Calculated properties

| Formula | Case | Functional | Remark | Result |
|---|---|---|---|---|
| amorphous SiO2 with 4.1 Si-CH3 per nm² | reaction C-H* + RuO4 → C-(RuO4·H)*, 1.45 nm² cell | ωB97M-V//r²SCAN+rVV10 | r2SCAN+rVV10 missed its lab check on barriers; a lower, reacted state exists; may include the release of crowding strain; one patch of a glass that a learned potential made; the slab may have a lower form | activation barrier (from the adsorbed state) 1.36 eV |
| reduced-density amorphous InGaZnO₄ (ρ = 5.53 g cm⁻³) | Zn atom (bonded to 4 O; 3.24 Å from the defect) at an O vacancy holding one H (charge -1; as H on metal; the missing O was bonded to 1 Ga and 2 Zn; nearest metals Zn at 1.8 Å, Zn at 2.5 Å, Ga at 2.7 Å, Zn at 3.4 Å and Ga at 3.8 Å) | LAK on r²SCAN geometries | such values missed their lab check; a learned potential made the glass; metals trap two of the electrons, and in HSE06 such forms are almost never as stable as charge +1 | quadrupole coupling C_Q of ⁶⁷Zn 33.2 MHz |
| octafluorocyclobutane adsorbed on Si(111), with one H on each top Si atom | undissociated, 0.87 molecules/nm² | RPBE-D3//r²SCAN+rVV10 | not checked against measurements | adsorption energy (negative if bound) -0.18 eV |
| the reaction CH3OH* → CH2OH* + H* on Ru(0001) precovered with 1.3 (EtCp) per nm² | 1.59 nm² cell | harmonic transition-state theory on r²SCAN+rVV10//rev-vdW-DF2 | the same calculation in rev-vdW-DF2 missed its lab check on clean surfaces' barriers; any barrier to entering the layer is left out | log10 of the reaction probability per collision from the gas (300 °C, if the layer doesn't block it) -2.7 |